- LaRhGe3 in I4mm, r2SCAN structure: r²SCAN + Boltzmann transport with a constant mean free path (remark: this method missed its lab check; the bands' parts of the mean Hall coefficient nearly cancel, so unequal scattering could change even its sign) ordinary weak-field Hall coefficient at 295 K (negative if electron-like) (field along a) 0.817 ×10⁻¹⁰ m³/C, ordinary weak-field Hall coefficient at 295 K (negative if electron-like) (field along c) 4.02 ×10⁻¹⁰ m³/C, ordinary weak-field Hall coefficient at 295 K (negative if electron-like) (averaged over directions) 1.88 ×10⁻¹⁰ m³/C
- KAg2 in P6_3/mmc, hexagonal, geometry optimized at the r²SCAN level: PBEsol + Boltzmann transport with a constant relaxation time (remark: the same calculation in r2SCAN missed its lab check on Hall coefficients for a constant mean free path) ordinary weak-field Hall coefficient at 295 K (negative if electron-like) (field along a) -1.54 ×10⁻¹⁰ m³/C, ordinary weak-field Hall coefficient at 295 K (negative if electron-like) (field along c) -2.66 ×10⁻¹⁰ m³/C, ordinary weak-field Hall coefficient at 295 K (negative if electron-like) (averaged over directions) -1.91 ×10⁻¹⁰ m³/C
- YCoGa5 in P4/mmm, tetragonal, geometry optimized at the r²SCAN level: HSE06 + Boltzmann transport with a constant relaxation time (remark: the same calculation in r2SCAN missed its lab check on Hall coefficients for a constant mean free path; the mean Hall coefficient's sign depends on the scattering that is assumed) ordinary weak-field Hall coefficient at 295 K (negative if electron-like) (field along a) 0.290 ×10⁻¹⁰ m³/C, ordinary weak-field Hall coefficient at 295 K (negative if electron-like) (field along c) -2.62 ×10⁻¹⁰ m³/C, ordinary weak-field Hall coefficient at 295 K (negative if electron-like) (averaged over directions) -0.679 ×10⁻¹⁰ m³/C
- LuPtGe in Pnma, orthorhombic, after r2SCAN structural relaxation, unit cell with b < a < c: HSE06 + Boltzmann transport with a constant mean free path (remark: the same calculation in r2SCAN missed its lab check; so anisotropic that a polycrystal's value can lie far from the mean) ordinary weak-field Hall coefficient at 295 K (negative if electron-like) (field along a) 3.25 ×10⁻¹⁰ m³/C, ordinary weak-field Hall coefficient at 295 K (negative if electron-like) (field along b) 1.70 ×10⁻¹⁰ m³/C, ordinary weak-field Hall coefficient at 295 K (negative if electron-like) (field along c) 2.15 ×10⁻¹⁰ m³/C, ordinary weak-field Hall coefficient at 295 K (negative if electron-like) (averaged over directions) 2.36 ×10⁻¹⁰ m³/C
- Os2Al3 in I4/mmm, r2SCAN structure: r²SCAN + Boltzmann transport with a constant relaxation time (remark: this method missed its lab check on Hall coefficients for a constant mean free path; so anisotropic that a polycrystal's value can lie far from the mean) ordinary weak-field Hall coefficient at 295 K (negative if electron-like) (field along a) 2.58 ×10⁻¹⁰ m³/C, ordinary weak-field Hall coefficient at 295 K (negative if electron-like) (field along c) 4.79 ×10⁻¹⁰ m³/C, ordinary weak-field Hall coefficient at 295 K (negative if electron-like) (averaged over directions) 3.32 ×10⁻¹⁰ m³/C
- L12 Zr3Al, geometry optimized at the r²SCAN level: LAK + Boltzmann transport with a constant relaxation time (remark: the same calculation in r2SCAN missed its lab check on Hall coefficients for a constant mean free path; the mean Hall coefficient's sign depends on the scattering that is assumed) ordinary weak-field Hall coefficient at 295 K (negative if electron-like) 1.90 ×10⁻¹⁰ m³/C
- Y2CuGe6 in Amm2, orthorhombic, after r2SCAN structural relaxation, unit cell with b < a < c: HSE06 + Boltzmann transport with a constant mean free path (remark: the same calculation in r2SCAN missed its lab check) ordinary weak-field Hall coefficient at 295 K (negative if electron-like) (field along a) 4.90 ×10⁻¹⁰ m³/C, ordinary weak-field Hall coefficient at 295 K (negative if electron-like) (field along b) 11.4 ×10⁻¹⁰ m³/C, ordinary weak-field Hall coefficient at 295 K (negative if electron-like) (field along c) 9.52 ×10⁻¹⁰ m³/C, ordinary weak-field Hall coefficient at 295 K (negative if electron-like) (averaged over directions) 8.62 ×10⁻¹⁰ m³/C
- SrIrP in P2_13, cubic, geometry optimized at the r²SCAN level: LAK + Boltzmann transport with a constant relaxation time (remark: the same calculation in r2SCAN missed its lab check on Hall coefficients for a constant mean free path) ordinary weak-field Hall coefficient at 295 K (negative if electron-like) 11.9 ×10⁻¹⁰ m³/C
- Li2AuSb in F-43m, cubic, geometry optimized at the r²SCAN level: HSE06 + Boltzmann transport with a constant relaxation time (remark: the same calculation in r2SCAN missed its lab check on Hall coefficients for a constant mean free path; its Fermi surface is small, so slight doping could change this greatly; the lattice has imaginary phonons at 295 K in one or more functionals) ordinary weak-field Hall coefficient at 295 K (negative if electron-like) 5.80 ×10⁻¹⁰ m³/C
- YAu2 in I4/mmm, tetragonal, geometry optimized at the r²SCAN level: LAK + Boltzmann transport with a constant relaxation time (remark: the same calculation in r2SCAN missed its lab check on Hall coefficients for a constant mean free path; the mean Hall coefficient's sign depends on the scattering that is assumed) ordinary weak-field Hall coefficient at 295 K (negative if electron-like) (field along a) -3.07 ×10⁻¹⁰ m³/C, ordinary weak-field Hall coefficient at 295 K (negative if electron-like) (field along c) 0.920 ×10⁻¹⁰ m³/C, ordinary weak-field Hall coefficient at 295 K (negative if electron-like) (averaged over directions) -1.74 ×10⁻¹⁰ m³/C
- SrIn2 in P6_3/mmc, hexagonal, geometry optimized at the r²SCAN level: PBEsol + Boltzmann transport with a constant mean free path (remark: the same calculation in r2SCAN missed its lab check; the mean Hall coefficient's sign depends on the scattering that is assumed; may not be converged; so anisotropic that a polycrystal's value can lie far from the mean) ordinary weak-field Hall coefficient at 295 K (negative if electron-like) (field along a) -29.8 ×10⁻¹⁰ m³/C, ordinary weak-field Hall coefficient at 295 K (negative if electron-like) (field along c) -33.9 ×10⁻¹⁰ m³/C, ordinary weak-field Hall coefficient at 295 K (negative if electron-like) (averaged over directions) -31.1 ×10⁻¹⁰ m³/C
- skutterudite RhP3, geometry optimized at the r²SCAN level: LAK + Boltzmann transport with a constant relaxation time (remark: the same calculation in r2SCAN missed its lab check on Hall coefficients for a constant mean free path; its Fermi surface is small, so slight doping could change this greatly; the mean Hall coefficient's sign depends on the scattering that is assumed) ordinary weak-field Hall coefficient at 295 K (negative if electron-like) 814 ×10⁻¹⁰ m³/C
- Cs2In3 in I4/mmm, r2SCAN structure: PBEsol + Boltzmann transport with a constant mean free path (remark: the same calculation in r2SCAN missed its lab check; its Fermi surface is small, so slight doping could change this greatly; it has a gap, or nearly one, in some functional, so may be no metal; the mean Hall coefficient's sign depends on the scattering that is assumed; may not be converged; so anisotropic that a polycrystal's value can lie far from the mean) ordinary weak-field Hall coefficient at 295 K (negative if electron-like) (field along a) 25.3 ×10⁻¹⁰ m³/C, ordinary weak-field Hall coefficient at 295 K (negative if electron-like) (field along c) -42.7 ×10⁻¹⁰ m³/C, ordinary weak-field Hall coefficient at 295 K (negative if electron-like) (averaged over directions) 2.63 ×10⁻¹⁰ m³/C
- MoGe2 in Pnma, orthorhombic, after r2SCAN structural relaxation, unit cell with b < a < c: LAK + Boltzmann transport with a constant relaxation time (remark: the same calculation in r2SCAN missed its lab check on Hall coefficients for a constant mean free path; a component's sign depends on the scattering that is assumed) ordinary weak-field Hall coefficient at 295 K (negative if electron-like) (field along a) -3.83 ×10⁻¹⁰ m³/C, ordinary weak-field Hall coefficient at 295 K (negative if electron-like) (field along b) -107 ×10⁻¹⁰ m³/C, ordinary weak-field Hall coefficient at 295 K (negative if electron-like) (field along c) -110 ×10⁻¹⁰ m³/C, ordinary weak-field Hall coefficient at 295 K (negative if electron-like) (averaged over directions) -73.5 ×10⁻¹⁰ m³/C
- Ta6Zn7 in R-3m, rhombohedral, geometry optimized at the r²SCAN level: LAK + Boltzmann transport with a constant mean free path (remark: the same calculation in r2SCAN missed its lab check) ordinary weak-field Hall coefficient at 295 K (negative if electron-like) (field along a) -0.220 ×10⁻¹⁰ m³/C, ordinary weak-field Hall coefficient at 295 K (negative if electron-like) (field along c) -32.1 ×10⁻¹⁰ m³/C, ordinary weak-field Hall coefficient at 295 K (negative if electron-like) (averaged over directions) -10.8 ×10⁻¹⁰ m³/C
- SnNb3S6 in P6_3/mcm, hexagonal, geometry optimized at the r²SCAN level: r²SCAN + Boltzmann transport with a constant mean free path (remark: this method missed its lab check; so anisotropic that a polycrystal's value can lie far from the mean; numerically unsure, as it hardly conducts in one direction) ordinary weak-field Hall coefficient at 295 K (negative if electron-like) (field along a) 14.2 ×10⁻¹⁰ m³/C, ordinary weak-field Hall coefficient at 295 K (negative if electron-like) (field along c) 15.7 ×10⁻¹⁰ m³/C, ordinary weak-field Hall coefficient at 295 K (negative if electron-like) (averaged over directions) 14.7 ×10⁻¹⁰ m³/C